r2SCAN with spin–orbit coupling run on Ba3(BO3)2 [R-3c], electrons finished: Seebeck coefficient α for a doping density of 1e+18/cm³ at 900 K = -728 μV K⁻¹, Seebeck coefficient α for a doping density of 1e+19/cm³ at 900 K = -531 μV K⁻¹, Seebeck coefficient α for a doping density of 1e+20/cm³ at 900 K = -340 μV K⁻¹, Seebeck coefficient α for a doping density of 1e+21/cm³ at 900 K = -171 μV K⁻¹